Calculated properties

Crystal  Symmetry  System  Theory  Result
Ga$_3$OsBa  No. 221  -  PBEsol  bulk modulus B$_0$ 92 GPa
Al$_9$Fe$_2$Ba  No. 191  (30-31) face  r²SCAN  surface energy per unit area 1.3 J/m2
MgCu$_2$SiSe$_2$S$_2$  No. 5  (100) face  r²SCAN  ionization energy 5.0 eV
NbMgBr$_6$  No. 163  -  r2SCAN+rVV10  enthalpy of formation -1.3 eV/atom
Pt$_5$Co$_{24}$  No. 217  -  r²SCAN  bulk modulus B$_0$ 223 GPa
Cs2VSe3  Cmcm  neutral V vacancy  r2SCAN+rVV10  change in total supercell magnetisation on introducing a vacancy -1 μB
Te2SO7  Pmn21  -  r2SCAN+rVV10  modulus of rigidity 22 GPa; Young's modulus E 56 GPa
Ti$_3$Se$_4$  No. 176  (21-30) face  r²SCAN  E$_{vac}$ − E$_F$ 4.7 eV
Bi$_2$ZnTi$_4$  No. 140  (110) face  RPBE  ΔE_H (RPBE) -0.88 eV
In$_2$GeS  No. 122  -  HSE06+D3  computed minimum direct energy gap 0.81 eV; computed SOC-corrected band gap 0.79 eV; mass density 5.19 g cm⁻³; decomposition energy ΔE$_d$ (compound minus competing phases) 74 meV/atom
PdMnSr$_4$O$_8$  No. 65  -  r²SCAN  enthalpy of formation -2.4 eV/atom
Zr$_4$YN$_4$  No. 12  -  r²SCAN  average volume per atom 14 Å³ per atom
TlAsO$_2$  No. 9  -  vdW-DF-cx  total magnetic moment per atom 0.0 μB per atom
HfCu$_2$Ca$_2$S$_5$  No. 12  -  r²SCAN  hole effective mass in the heaviest direction 3.00 mₑ; energy separation to the next band at the valence band maximum 0.18 eV; minimum splitting between the top two valence bands near the VBM 0.10 eV; abs(E$_v$↑ − E$_v$↓) 0.00 eV
Nb$_2$Mg$_3$O$_8$  No. 88  -  the study of doping limits (r2SCAN, against HSE06's band edges)  n-type dopability limit below the conduction-band minimum (CBM) 1.02 eV
WNb$_4$Si$_3$  No. 140  (112) face  r²SCAN  surface energy per unit area 2.4 J/m2